DFT results

Q: What does r2SCAN+rVV10 give for the antipolar Pbca phase of HfO₂ with Nd substituted on 6.25% of the cation sites and 1.56% of the O sites vacant for charge compensation (cell and ions relaxed to zero stress, single Hf₃₀Nd₂O₆₃ SQS cell)?
A: The average Bader charge per Nd atom is 2.21 e, the average Bader charge per Hf atom is 2.73 e and the average Bader charge per O atom is -1.37 e.

Task: estimate the r2SCAN+rVV10 result for polar Pca2₁ HfO₂ containing Nd on 6.25% of cation sites together with compensating O-site vacancies on 1.56% of O sites ((001) film, -2% biaxial strain, one Hf₃₀Nd₂O₆₃ SQS).
Answer: average Bader charge per Nd atom 2.19 e, average Bader charge per Hf atom 2.72 e and average Bader charge per O atom -1.36 e